## Sr2NI (R-3m)
HSE06 results
remark: doubtful
orientationally averaged effective hole mass (harmonic average): 2.928 m_0

## monoclinic BaTiS4 (C2/c, no. 15), +1% biaxial strain in the (100) plane
PBEsol results
remark: doubtful
orientationally averaged effective hole mass (harmonic average): 1.022 m_0

## tetragonal lanthanum arsenate (LaAsO4) (I41/a, no. 88), on the lattice of LaSbO4
PBEsol results
remark: doubtful
orientationally averaged effective hole mass (harmonic average): 2.433 m_0

## tetragonal CaBeSe2 (I-42d, no. 122)
BEEF-vdW results
orientationally averaged effective hole mass (harmonic average): 0.496 m_0